Q: What does DFT (r2SCAN) give for SrLa₂Ni₄Ga₂ (C2/m)?
A: The La quadrupolar coupling constant CQ (absolute value) is 41.1 MHz, the highest-frequency La NQR line is 8.55 MHz, the gallium electric field gradient (Vzz) is 9.65 ×10²¹ V/m², the η of the EFG at Ga is 0.31, the Ga quadrupolar coupling constant CQ (absolute value) is 39.9 MHz and the highest-frequency Ga NQR line is 20.3 MHz.